[r2SCAN+rVV10] WIr₂O₇ [#14]: enthalpy of formation = -1.48 eV/atom
[r2SCAN meta-GGA] Mo₃Hf₂O₁₀ [#14], NSP calculation: enthalpy of formation = -2.76 eV/atom
[DFT (PBEsol)] Nb₄TiTe₂S₆ [#194]: enthalpy of formation = -1.15 eV/atom
[r2SCAN meta-GGA] AgGeF₃ [#205]: enthalpy of formation = -1.88 eV/atom
[r2SCAN meta-GGA] AlScO₃ [#148]: enthalpy of formation = -3.51 eV/atom
[r2SCAN meta-GGA] SrCaAlNbO6 [R3]: enthalpy of formation = -3.27 eV/atom
[r2SCAN meta-GGA] Al₃B₂ [#12]: enthalpy of formation = 0.00 eV/atom
[BEEF-vdW] CuZn2AlTe4 [I-42m]: enthalpy of formation = -0.41 eV/atom
[r2SCAN+rVV10] Ta₂HfO₇ [#19]: enthalpy of formation = -3.35 eV/atom
[r2SCAN meta-GGA] IrCo₆ [#12]: enthalpy of formation = 0.02 eV/atom
[r2SCAN+rVV10] Rh₂GeS₅ [#2]: enthalpy of formation = -0.47 eV/atom
[r2SCAN+U+rVV10] Cu₂O₃ [#167]: enthalpy of formation = -0.50 eV/atom
[DFT (PBEsol)] Ta12CrGa5C6 [P-62m]: enthalpy of formation = -0.52 eV/atom
[r2SCAN meta-GGA] ScAsO₄ [#88]: enthalpy of formation = -2.45 eV/atom
[r2SCAN+rVV10] Pt₂Ir₃P₂ [#63]: enthalpy of formation = -0.28 eV/atom
[r2SCAN meta-GGA] NbGaO₄ [#12]: enthalpy of formation = -2.57 eV/atom
[r2SCAN+rVV10] Si₃S₄ [#82]: enthalpy of formation = -0.60 eV/atom
[r2SCAN+rVV10] Ni2HfZrS6 [P312]: enthalpy of formation = -1.20 eV/atom
[r2SCAN meta-GGA] Fe₄ZrSc [#216]: enthalpy of formation = -0.21 eV/atom
[r2SCAN meta-GGA] CdPt₂Ni [#123]: enthalpy of formation = -0.17 eV/atom
[r2SCAN meta-GGA] NbGaO₂ [#160]: enthalpy of formation = -1.95 eV/atom
[r2SCAN meta-GGA] W₆Mg₃ScSi₈ [#1]: enthalpy of formation = -0.24 eV/atom
[r2SCAN meta-GGA] Li₄SeO₅ [#87]: enthalpy of formation = -1.65 eV/atom
[r2SCAN meta-GGA] LaVMn2 [P21/c]: enthalpy of formation = -0.07 eV/atom